First-principles data

| Compound | Case | Functional | Si-B WBO (bond to leaving group) | q_IAO(central Si) [e] | Charge of the departing B atom in the intrinsic atomic orbital basis [e] |
|---|---|---|---|---|---|
| second transition state in the aqueous cleavage of the Si-B bond of SiF3-BH3⁻ (a cluster model of boron-doped silicon) by water | 3 further explicit waters, in pure water, associative path; at this point: H transfer | ωB97M-V/SMD//B3LYP-D4 | 0.91 | 1.72 | -0.66 |